Calculated properties

At the RPBE + harmonic transition-state theory on rescaled r2SCAN geometries and vibrations level, Pᵢ diffusion in Ta (space group Im3̄m, no. 229) (p(PH₃) = p(H₂) = 1 bar, assuming a dilute solution and no compound formation) (remark: not checked against measurements) shows a log10 permeability in atoms/(m·s) at 100 °C of 5.4 and a log10 permeability in atoms/(m·s) at 400 °C of 13.4. According to r2SCAN + harmonic transition-state theory, Nᵢ diffusion in Ag (space group Fm3̄m, no. 225) (p(NH₃) = p(H₂) = 1 bar, assuming a dilute solution and no compound formation) (remark: this method missed its lab check on diffusivities) has a log10 permeability in atoms/(m·s) at 100 °C of -36.4, a log10 permeability in atoms/(m·s) at 400 °C of -9.4 and a log10 permeability in atoms/(m·s) at 800 °C of 3.3. According to r2SCAN+rVV10 + harmonic transition-state theory on rescaled r2SCAN geometries and vibrations, Pᵢ diffusion in Ti₂N (space group P4₂/mnm, no. 136) (P on the N site with that atom kicked out in the ground state, along the fastest diffusion direction, [001], PH₃ and H₂ at 1 bar each, assuming a dilute solution and no compound formation) (remark: not checked against measurements; the lowest interstitial has a host atom off its site, which may take a high barrier to reach; in the undisturbed crystal it would dissolve less, bind to vacancies more strongly and perhaps move faster; one saddle of the network is mostly a move of host atoms, with an assumed prefactor; a lower path may have been missed; reaching this path from the most stable site may cost more) has a log10 permeability in atoms/(m·s) at 100 °C of 7.7 and a log10 permeability in atoms/(m·s) at 400 °C of 14.0. According to r2SCAN + harmonic transition-state theory, Nᵢ diffusion in Ti₅Si₃ (space group P6₃/mcm, no. 193) (∥ [001] (fastest axis), P_NH₃ = P_H₂ = 1 bar, dilute behavior assumed, formation of compound phases excluded) (remark: not checked against measurements; beyond the dilute limit, so only a formal value) has a log10 permeability in atoms/(m·s) at 100 °C of 24.0, a log10 permeability in atoms/(m·s) at 400 °C of 23.6 and a log10 permeability in atoms/(m·s) at 800 °C of 23.6. At the PBEsol + harmonic transition-state theory on rescaled r2SCAN geometries and vibrations level, C migration by the interstitial mechanism in V2N (space group P-31m) (on the way C takes a site of N and pushes that atom out, in the fastest direction, along [001], under 1 bar each of CH4 and H2, as if the solution stayed dilute and no compound formed) (remark: not checked against measurements; the lowest interstitial has a host atom off its site, which may take a high barrier to reach; in the undisturbed crystal it would dissolve less, bind to vacancies more strongly and perhaps move faster; one saddle of the network is mostly a move of host atoms, with an assumed prefactor) shows a log10 permeability in atoms/(m·s) at 100 °C of -21.2. According to PBEsol + harmonic transition-state theory on rescaled r2SCAN geometries and vibrations, Oᵢ diffusion in VSi₂ (space group P6₂22, no. 180) (fast-diffusion direction, which lies in the (001) plane, H₂O/H₂ atmosphere at 1 bar per gas, dilute-limit model excluding compound formation) (remark: not checked against measurements; a lower path may have been missed) has a log10 permeability in atoms/(m·s) at 100 °C of -19.2, a log10 permeability in atoms/(m·s) at 400 °C of -1.9 and a log10 permeability in atoms/(m·s) at 800 °C of 6.3.